Computed values

- amorphous oxide with a metal composition of In:Ga:Zn = 2:3:1, O atom (bonded to 2 In, 1 Ga and 1 Zn; 2.73 Å from the defect) at an O vacancy (charge +2; the missing O was bonded to 1 In and 2 Ga; nearest metals Ga at 2.2 Å, In at 2.2 Å, Ga at 2.8 Å, Zn at 3.0 Å and In at 3.1 Å): HSE06 on r2SCAN geometries (remark: such values missed their lab check; a learned potential made the glass) C_Q(¹⁷O) 2.35 MHz
- amorphous In-Zn oxide (In:Zn = 2:1), O atom (bonded to 4 In at 2.13 to 2.41 Å) (the lower in coupling of 2 such), defect-free, quenched sample 7: LAK on r2SCAN geometries (remark: such values missed their lab check; a learned potential made the glass) C_Q(¹⁷O) 1.07 MHz
- aqueous reaction NH2OH + H15FOSi10 (SMILES O[Si]1(F)[SiH]2[SiH2][SiH]3[SiH2][SiH]([SiH2]2)[SiH2][SiH]1[SiH2]3) → H18FNO2Si10 (SMILES NO[Si](O)(F)[SiH]1[SiH2][SiH]2[SiH2][SiH2][SiH2][SiH]([SiH2]2)[SiH2]1), undissociated molecules at 1 mol/L in pure water, no explicit solvent: ωB97M-V/C-PCM//B3LYP-D4 (remark: checked against only a few measurements) reaction Gibbs energy Δ_rG at 25 °C -64.3 kJ mol⁻¹
- (0001) surface of α-quartz SiO₂ bearing 9.7 geminal silanols per nm², band of the Si-O stretch of OH bonded to Si (the lower in wavenumber of 2 such; one mode per cell) at the reacting site after the step O-H* + SiMe3(NMe2) → O-SiMe3* + HNMe2, 1.4 nm² cell: rev-vdW-DF2 (remark: not checked against measurements; the product may have lower forms; less sure, as it couples to atoms that were held) infrared intensity per cell for polarization perpendicular to the surface 7.8 km/mol
- W(NtBu)2(NMe2)2 adsorbed on Ge(100)-(2×1), with one OH and one H on each dimer, and every OH on the same side of the row, coverage 0.39 per nm², intact: r2SCAN+rVV10 adsorbate net charge from Bader analysis 0.04 e, vacuum energy level shift on adsorption -0.20 eV
- Ni2Al3 [P-3m1], Re on Ni's site: r2SCAN Bader charge on Re -4.57 e, Re site moment, m(Re) 0 Bohr magnetons, relaxation volume 9.7 Å3, nearest Re–Al separation 2.48 angstrom, nearest Re–Ni separation 2.74 angstrom
- non-crystalline LaAlO₃, reaction Al-O + HCl → Al-Cl + H-O of one molecule with one Al-O bond, at one 1.74 Å bond picked for a low transition state, with the attacked Al bonded to 4 O, and the leaving O to 2 Al and 1 La at angles of 114° and 139° to the bond, in the product: r2SCAN+rVV10 (remark: a learned potential made the glass; other bonds change too; the molecule falls apart with no barrier; the attacked bond doesn't fully break) distance of the departing oxygen atom from the attacked aluminum atom 1.86 angstrom, distance between the attacked Al and the Cl of the molecule 2.78 angstrom, distance d(Cl–H) between the molecule's Cl and the H being transferred 2.77 angstrom, distance of the transferred hydrogen atom from the leaving oxygen atom 0.99 angstrom
- Zr [P63/mmc], dissolved Cd: r2SCAN (remark: this method missed its lab check on differences between solutes) equilibrium activation energy for diffusion by the vacancy mechanism, relative to its most stable site 3.04 eV